We ran HSEsol on CaInAlTe₄ [I-4] and found that its calculated Eg is 2.6 eV. We ran r²SCAN on NbSeBr [P-1] and found that its calculated Eg is 0.1 eV. When Li₇Pb₂ [P-3m1] is calculated with GGA-PBE, the calculated Eg is 0.0 eV. When Cs2BaEuI6 [R3] is calculated with GGA-PBE, the calculated Eg is 1.3 eV. When Li₄MgF₆ [C2] is calculated with HSE, the calculated Eg is 10.4 eV. When NiPdPt [P63mc] is calculated with GGA-PBE, the calculated Eg is 0.0 eV. We ran r²SCAN on ThAgSi [P-6m2] and found that its calculated Eg is 0.0 eV. We ran HSE on CsCa(OH)₃ [P1] and found that its calculated Eg is 6.1 eV. When SrCa₅Sn₃ [P3m1] is calculated with HSE, the calculated Eg is 1.0 eV. When Nb₅VSi₂ [I4/mcm] (no spin) is calculated with r²SCAN, the calculated Eg is 0.0 eV. When Bi₂Ge₅Te₈ [P-3m1] is calculated with r²SCAN+rVV10, the calculated Eg is 0.5 eV. When BaRh2P4 [I4/mmm] is calculated with r²SCAN, the calculated Eg is 0.0 eV.